With PBEsol on rescaled r2SCAN geometries, we obtain for a pair of nitrogen interstitials in Cu (space group Fm-3m) (108-site supercell) (remark: not checked against measurements) a binding energy of the lowest-energy configuration found (positive = attractive) of 0.124 eV.